Simulation summary

## Cu4MnSe4 (I-42m), (001) surface, 16.7 Å film
optPBE-vdW results
calculated E_g: 0.00 eV

## Sn₂SSe₃ (No. 166), two-dimensional (2D) nanosheet, 2 layers
r2SCAN+rVV10 results
ionisation energy: 6.46 eV

## ScPoBr (No. 59), neutral Po-on-Br antisite (Po_Br), 24-atom cell, from the pure elements
HSE06+D3(BJ) results
remark: doubtful: it includes the strain energy of another functional's geometry
formation enthalpy: 2.74 eV

## KCl₃ (potassium trichloride) (No. 2), (001) face, 7.6 Å film
DFT-HSE06 results
EA: 3.46 eV

## CaNiGa₂ (110) surface (No. 63), 3.7 Å film
SG4 results
calculated E_g: 0.00 eV

## MgO2 (Pa-3), Br substituting for O, 1 in 32
rSCAN results
remark: doubtful: it includes the strain energy of another functional's geometry
substitutional energy: 3.96 eV

## Cs4KH5 (R-3m)
GAM results
remark: doubtful: it includes the strain energy of another functional's geometry
heat of formation: -0.08 eV atom⁻¹

## MoReS₃Se (No. 8), two-dimensional (2D) nanosheet, 3 layers
optPBE-vdW results
N(E) within ~0.2 eV of E_F: 0.506 states/eV per atom

## La₄PtSeS₂ (No. 10), S-site N (N_S) (site 1 of 2), 1 in 8
vdW-DF-C09 results
remark: doubtful: it includes the strain energy of another functional's geometry
substitutional energy: 1.78 eV

## Ra₂ScSbO₆ (No. 225)
DFT-PBEsol results
total (electronic + ionic) dielectric constant: 22.0

## CdZnS₂ (110) surface (No. 122), 7.9 Å film
HSE12s results
EA: 3.64 eV

## NaBe₄As₃ (No. 166), neutral O in an interstitial position (Oᵢ), 32-atom cell
DFT-HSE06 results
calculated largest gap near E_F: 1.291 eV
calculated energy of the lowest unoccupied state relative to the highest occupied state: 1.291 eV

## GdRu3B2 (P6/mmm), neutral B vacancy, 36-atom cell
DFT-PBEsol results
mean radial displacement of the defect's first coordination shell (positive outward): 0.023 Å
maximum host-atom displacement: 0.125 Å

## Na₆TeSeH₂ (No. 225)
MACE-MPA-0 (machine-learned potential) results
cell volume per atom: 20.2 Å³/atom

## InSiTe3, Ga substituting for In in a sheet, 1 in 6
DFT-r2SCAN results
substitutional energy: 0.64 eV

## Pt₂Ni₅ (No. 12)
MEAM (force field) results
incompressibility: 208 GPa